* 2H-MoS2 (P63/mmc), P on S's site next to a vacancy of Mo, 2H polytype, at the measured lattice, charge -3, atom: P with 3 S at 2.08 to 2.60 Å and 2 Mo at 2.47 Å, part of the defect: r2SCAN ΔSCF (remark: such values missed their lab check, which had only other elements) final-state component of the P 2p CLS (vs. P_S with q = -1) -0.10 eV